Calculated properties

With PET-OMat-S (machine-learned potential), we obtain for ordered In0.6Ga0.4Sb0.6As0.4 (Imm2, no. 44) a lowest zone-center optical phonon frequency (negative if imaginary) of 34.21 1/cm.
Calculations on a two-dimensional (2D) nanosheet of MoSeTe (uniaxial Δa/a_0 = +3%, with a the shortest lattice vector) with DFT-PBE yield a lowest zone-center optical phonon frequency (negative if imaginary) of 131.8 1/cm.
Calculations on wurtzite CdS (+1% biaxial strain parallel to (0001)) with Stillinger-Weber (force field) yield a lowest zone-center optical phonon frequency (negative if imaginary) of 96.00 1/cm.
With PET-OMAD-S (machine-learned potential), we obtain for ScRh6C2Te2 (Pm, no. 6) a lowest zone-center optical phonon frequency (negative if imaginary) of 58.37 1/cm.
With MACE-MPA-0 (machine-learned potential), we obtain for CuAlC2O6 (R-3, no. 148) a lowest zone-center optical phonon frequency (negative if imaginary) of 86.57 1/cm.
Calculations on HfTaSi (hafnium tantalum silicide) (Pnma, no. 62) with MACE-MPA-0 (machine-learned potential) yield a lowest zone-center optical phonon frequency (negative if imaginary) of 81.71 1/cm.
Calculations on intermetallic NbAl5 (P6322, no. 182) (uniaxial [0001] strain of -0.8%) with PET-MAD-S 1.6 (machine-learned potential) yield a lowest zone-center optical phonon frequency (negative if imaginary) of 125.2 1/cm.
With DFT-r2SCAN, we obtain for BeTeO4 (I-4, no. 82) (applied [100]–[001] shear of +5.4%) a lowest zone-center optical phonon frequency (negative if imaginary) of 156.3 1/cm, an average high-frequency dielectric constant of 2.864 and a directionally averaged long-wavelength refractive index of 1.692.